Cu₂SrO₃ (No. 59), at 20 GPa / PBEsol+DMFT / largest lasting moment of a d shell in the paramagnet: 0.763 μB / largest instantaneous moment of a d shell: 0.909 μB